Simulation summary

Q: What does GGA-PBEsol give for hexagonal zirconium aluminum germanide Zr4AlGe (P-6m2, #187)?
A: The average volume per atom is 19.4 A^3/atom.